{"compound": "Cu3InPbS4", "space_group": "Ama2", "system": "at the lattice parameters of BaCu3InS4", "method": "hybrid DFT (HSE06)", "computed bandgap energy [eV]": 1.76}
{"compound": "L12 NbRu3", "space_group": "Pm-3m", "system": "+1.2% uniaxial strain along [110]", "method": "vdW-DF", "D(E) averaged from about 0.2 eV below to about 0.2 eV above EF [states/eV per atom]": 1.150, "average vF [10⁵ m/s]": 4.713}
{"compound": "IrO6RbSb", "space_group": "P312", "system": "shear strain of +3.6% between the [11-20] and [0001] directions", "method": "SevenNet-0 (machine-learned potential)", "strain energy Es [meV/atom]": 0.863, "σ_shear [GPa]": 0.425}
{"compound": "Mo4S3SeTe4", "space_group": "P3m1", "method": "rev-vdW-DF2", "enthalpy of formation [eV atom⁻¹]": -0.54}
{"compound": "Au2TiZn", "space_group": "P4/mmm", "method": "LDA (VWN)", "magnetic moment per atom [μB per atom]": 0.00}
{"compound": "rosiaite-type O6PbSb2", "system": "-1.5% biaxial strain parallel to (0001)", "method": "DFT (PBEsol)", "hole effective mass mh* harmonically averaged over directions [m_0]": 0.648, "strain energy Es [meV/atom]": 5.865, "mean in-plane stress σ∥ (positive = tensile) [GPa]": -4.146}
{"compound": "InAl3P4", "space_group": "Amm2", "system": "on the lattice of GaAl3P4", "method": "RS-DDH", "computed Eg (direct) [eV]": 2.051}
{"compound": "AuBr6Ta", "space_group": "R-3", "system": "at p = 4 GPa", "method": "mTASK", "computed Eg (direct) [eV]": 1.229}